Calculated properties

Compound & Symmetry & Functional & Result \\
\hline
RbTlGeO3 & P-1 & r2SCAN meta-GGA & electron effective mass for density of states calculations 0.77 m_e; CB effective density of states at 300 K 1.7e+19 cm^-3; spacing of the two lowest CBs 0.83 eV; hole effective mass m$_p$* 3.7 m_e; hole DOS mass m$_{dh}$ 5.4 m_e; N$_V$ (300 K) 3.1e+20 cm^-3 \\
ordered Cs$_{0.5}$Na$_{0.5}$BH$_4$ & R$\bar{3}$m & r2SCAN meta-GGA & electron effective mass for density of states calculations 0.82 m_e; CB effective density of states at 300 K 1.9e+19 cm^-3; spacing of the two lowest CBs 0.96 eV; hole effective mass m$_p$* 4.4 m_e; hole DOS mass m$_{dh}$ 17 m_e; N$_V$ (300 K) 1.8e+21 cm^-3 \\
K$_2$In$_2$B$_2$P$_4$O$_{16}$(OH)$_2$ & P$\bar{1}$ & r2SCAN meta-GGA & electron effective mass for density of states calculations 0.61 m_e; CB effective density of states at 300 K 1.2e+19 cm^-3; spacing of the two lowest CBs 1.16 eV; hole effective mass m$_p$* 9.4 m_e; hole DOS mass m$_{dh}$ 8.8 m_e; N$_V$ (300 K) 6.5e+20 cm^-3 \\
K2SrCdBi2 & Pmc21 & r2SCAN+rVV10 & electron effective mass for density of states calculations 0.046 m_e; CB effective density of states at 300 K 2.5e+17 cm^-3; spacing of the two lowest CBs 1.07 eV; hole effective mass m$_p$* 0.48 m_e; hole DOS mass m$_{dh}$ 0.82 m_e; N$_V$ (300 K) 1.9e+19 cm^-3 \\
magnesium orthostannate & P4$_1$22 & r2SCAN meta-GGA & electron effective mass for density of states calculations 0.35 m_e; CB effective density of states at 300 K 5.1e+18 cm^-3; spacing of the two lowest CBs 1.94 eV; hole effective mass m$_p$* 2.7 m_e; hole DOS mass m$_{dh}$ 5.3 m_e; N$_V$ (300 K) 3.1e+20 cm^-3 \\
ordered Sr$_{0.75}$Ca$_{0.25}$O & Pm$\bar{3}$m & r2SCAN meta-GGA & electron effective mass for density of states calculations 1.3 m_e; CB effective density of states at 300 K 3.5e+19 cm^-3; spacing of the two lowest CBs 0.00 eV; hole effective mass m$_p$* 1.4 m_e; hole DOS mass m$_{dh}$ 4.6 m_e; N$_V$ (300 K) 2.5e+20 cm^-3 \\
ThPa$_2$O$_7$ & R$\bar{3}$m & r2SCAN meta-GGA & electron effective mass for density of states calculations 13 m_e; CB effective density of states at 300 K 1.1e+21 cm^-3; spacing of the two lowest CBs 0.01 eV; hole effective mass m$_p$* 3.9 m_e; hole DOS mass m$_{dh}$ 13 m_e; N$_V$ (300 K) 1.1e+21 cm^-3 \\
NaH3 & C2/m & r2SCAN+rVV10 & electron effective mass for density of states calculations 1.1 m_e; CB effective density of states at 300 K 2.9e+19 cm^-3; spacing of the two lowest CBs 1.07 eV; hole effective mass m$_p$* 1.6 m_e; hole DOS mass m$_{dh}$ 3.5 m_e; N$_V$ (300 K) 1.6e+20 cm^-3 \\
lithium rubidium sulfate & P2$_1$/c & r2SCAN meta-GGA & electron effective mass for density of states calculations 0.58 m_e; CB effective density of states at 300 K 1.1e+19 cm^-3; spacing of the two lowest CBs 1.30 eV; hole effective mass m$_p$* 15 m_e; hole DOS mass m$_{dh}$ 12 m_e; N$_V$ (300 K) 1.1e+21 cm^-3 \\
LiCoPdO4 & Imma & r2SCAN+U & electron effective mass for density of states calculations 1.0 m_e; CB effective density of states at 300 K 2.7e+19 cm^-3; spacing of the two lowest CBs 0.00 eV; hole effective mass m$_p$* 4.5 m_e; hole DOS mass m$_{dh}$ 12 m_e; N$_V$ (300 K) 9.9e+20 cm^-3 \\
RbLuTe$_2$ & P6$_3$/mmc & r2SCAN+rVV10 & electron effective mass for density of states calculations 1.3 m_e; CB effective density of states at 300 K 3.6e+19 cm^-3; spacing of the two lowest CBs 0.17 eV; hole effective mass m$_p$* 0.58 m_e; hole DOS mass m$_{dh}$ 1.8 m_e; N$_V$ (300 K) 6.2e+19 cm^-3 \\
Ra$_3$Sc$_4$O$_9$ & R$\bar{3}$m & r2SCAN meta-GGA & electron effective mass for density of states calculations 0.78 m_e; CB effective density of states at 300 K 1.7e+19 cm^-3; spacing of the two lowest CBs 0.40 eV; hole effective mass m$_p$* 2.2 m_e; hole DOS mass m$_{dh}$ 2.6 m_e; N$_V$ (300 K) 1e+20 cm^-3 \\
RbLiZnCl$_4$ & P2$_1$/m & r2SCAN+rVV10 & electron effective mass for density of states calculations 0.47 m_e; CB effective density of states at 300 K 8.1e+18 cm^-3; spacing of the two lowest CBs 1.19 eV; hole effective mass m$_p$* 2.0 m_e; hole DOS mass m$_{dh}$ 5.1 m_e; N$_V$ (300 K) 2.9e+20 cm^-3 \\
GaUBr$_5$ & C2/c & r2SCAN+U & electron effective mass for density of states calculations 14 m_e; CB effective density of states at 300 K 1.3e+21 cm^-3; energy of the next same-spin conduction band above the lowest conduction band 0.00 eV; energy offset to the CBM of the other spin channel 1.02 eV; hole effective mass m$_p$* 2.1 m_e; hole DOS mass m$_{dh}$ 1.3 m_e \\
HgTeF6 & P-31c & r2SCAN meta-GGA & electron effective mass for density of states calculations 1.7 m_e; CB effective density of states at 300 K 5.4e+19 cm^-3; spacing of the two lowest CBs 0.77 eV; hole effective mass m$_p$* 1.0 m_e; hole DOS mass m$_{dh}$ 1.6 m_e; N$_V$ (300 K) 5.2e+19 cm^-3 \\
Na$_2$AgAsO$_4$ & Pmn2$_1$ & r2SCAN meta-GGA & electron effective mass for density of states calculations 0.41 m_e; CB effective density of states at 300 K 6.7e+18 cm^-3; spacing of the two lowest CBs 2.53 eV; hole effective mass m$_p$* 4.7 m_e; hole DOS mass m$_{dh}$ 9.9 m_e; N$_V$ (300 K) 7.8e+20 cm^-3 \\
BiSiSe$_3$ & R$\bar{3}$ & r2SCAN+rVV10 & electron effective mass for density of states calculations 0.22 m_e; CB effective density of states at 300 K 2.7e+18 cm^-3; spacing of the two lowest CBs 1.04 eV; hole effective mass m$_p$* 0.56 m_e; hole DOS mass m$_{dh}$ 0.67 m_e; N$_V$ (300 K) 1.4e+19 cm^-3 \\
C15H7FO2 & P-1 & r2SCAN+rVV10 & electron effective mass for density of states calculations 13 m_e; CB effective density of states at 300 K 1.2e+21 cm^-3; spacing of the two lowest CBs 0.15 eV; hole effective mass m$_p$* 11 m_e; hole DOS mass m$_{dh}$ 8.2 m_e; N$_V$ (300 K) 5.8e+20 cm^-3 \\
Ba$_2$SnTe$_3$ & P$\bar{3}$m1 & r2SCAN+rVV10 & electron effective mass for density of states calculations 0.46 m_e; CB effective density of states at 300 K 7.7e+18 cm^-3; spacing of the two lowest CBs 0.59 eV; hole effective mass m$_p$* 2.6 m_e; hole DOS mass m$_{dh}$ 8.1 m_e; N$_V$ (300 K) 5.8e+20 cm^-3 \\
Cs$_3$KSb$_2$O$_5$ & Cm & r2SCAN+rVV10 & electron effective mass for density of states calculations 2.7 m_e; CB effective density of states at 300 K 1.1e+20 cm^-3; spacing of the two lowest CBs 0.32 eV; hole effective mass m$_p$* 4.0 m_e; hole DOS mass m$_{dh}$ 7.8 m_e; N$_V$ (300 K) 5.5e+20 cm^-3 \\
ordered CaIn$_{0.5}$Al$_{0.5}$F$_4$ & P2/m & r2SCAN meta-GGA & electron effective mass for density of states calculations 1.0 m_e; CB effective density of states at 300 K 2.6e+19 cm^-3; spacing of the two lowest CBs 2.48 eV; hole effective mass m$_p$* 2.2 m_e; hole DOS mass m$_{dh}$ 3.6 m_e; N$_V$ (300 K) 1.7e+20 cm^-3 \\
neon & Fm$\bar{3}$m & r2SCAN+rVV10 & electron effective mass for density of states calculations 0.75 m_e; CB effective density of states at 300 K 1.6e+19 cm^-3; hole effective mass m$_p$* 11 m_e; hole DOS mass m$_{dh}$ 34 m_e; N$_V$ (300 K) 5.1e+21 cm^-3; energy separation ΔE to the next valence band 0.00 eV \\
Cd(NH$_3$)$_2$Br$_2$ & C2/m & r2SCAN+rVV10 & electron effective mass for density of states calculations 0.34 m_e; CB effective density of states at 300 K 4.9e+18 cm^-3; spacing of the two lowest CBs 2.24 eV; hole effective mass m$_p$* 1.9 m_e; hole DOS mass m$_{dh}$ 5.6 m_e; N$_V$ (300 K) 3.4e+20 cm^-3 \\
SrPaCl$_6$ & R$\bar{3}$ & r2SCAN+rVV10 & electron effective mass for density of states calculations 8.4 m_e; CB effective density of states at 300 K 6.1e+20 cm^-3; energy of the next same-spin conduction band above the lowest conduction band 0.00 eV; energy offset to the CBM of the other spin channel 0.40 eV; hole DOS mass m$_{dh}$ 26 m_e; N$_V$ (300 K) 3.4e+21 cm^-3 \\
Pb5Te4S & R-3m & r2SCAN+rVV10 & electron effective mass for density of states calculations 0.42 m_e; CB effective density of states at 300 K 6.9e+18 cm^-3; spacing of the two lowest CBs 0.50 eV; hole effective mass m$_p$* 0.17 m_e; hole DOS mass m$_{dh}$ 0.19 m_e; N$_V$ (300 K) 2.1e+18 cm^-3 \\
LiSr2CuN2 & P42/mnm & r2SCAN meta-GGA & electron effective mass for density of states calculations 0.68 m_e; CB effective density of states at 300 K 1.4e+19 cm^-3; spacing of the two lowest CBs 0.38 eV; hole effective mass m$_p$* 1.8 m_e; hole DOS mass m$_{dh}$ 1.8 m_e; N$_V$ (300 K) 6e+19 cm^-3 \\
Fr(O$_2$)$_4$ & Immm & r2SCAN meta-GGA & electron effective mass for density of states calculations 3.6 m_e; CB effective density of states at 300 K 1.7e+20 cm^-3; energy of the next same-spin conduction band above the lowest conduction band 0.18 eV; energy offset to the CBM of the other spin channel 0.15 eV; hole effective mass m$_p$* 20 m_e; hole DOS mass m$_{dh}$ 7.8 m_e \\
α-MnTe$_2$O$_5$ & - & r2SCAN+U & electron effective mass for density of states calculations 0.71 m_e; CB effective density of states at 300 K 1.5e+19 cm^-3; energy of the next same-spin conduction band above the lowest conduction band 0.54 eV; hole effective mass m$_p$* 44 m_e; hole DOS mass m$_{dh}$ 12 m_e; N$_V$ (300 K) 1.1e+21 cm^-3 \\
SrOsF6 & P-1 & r2SCAN meta-GGA & electron effective mass for density of states calculations 24 m_e; CB effective density of states at 300 K 2.9e+21 cm^-3; energy of the next same-spin conduction band above the lowest conduction band 0.06 eV; hole DOS mass m$_{dh}$ 35 m_e; N$_V$ (300 K) 5.2e+21 cm^-3; VB1–VB2 splitting in the spin channel of the VBM 0.62 eV \\
TlCaBrCl$_2$ & Cmcm & r2SCAN+rVV10 & electron effective mass for density of states calculations 0.54 m_e; CB effective density of states at 300 K 1e+19 cm^-3; spacing of the two lowest CBs 0.74 eV; hole effective mass m$_p$* 2.2 m_e; hole DOS mass m$_{dh}$ 2.9 m_e; N$_V$ (300 K) 1.3e+20 cm^-3 \\
C$_{10}$H$_8$N$_2$S & P$\bar{1}$ & r2SCAN+rVV10 & electron effective mass for density of states calculations 3.5 m_e; CB effective density of states at 300 K 1.7e+20 cm^-3; spacing of the two lowest CBs 0.11 eV; hole effective mass m$_p$* 4.2 m_e; hole DOS mass m$_{dh}$ 5.1 m_e; N$_V$ (300 K) 2.9e+20 cm^-3 \\
Cu$_6$OF$_{11}$ & P1 & r2SCAN meta-GGA & electron effective mass for density of states calculations 3.6 m_e; CB effective density of states at 300 K 1.7e+20 cm^-3; energy of the next same-spin conduction band above the lowest conduction band 0.08 eV; energy offset to the CBM of the other spin channel 0.68 eV; hole effective mass m$_p$* 5.1 m_e; hole DOS mass m$_{dh}$ 4.3 m_e \\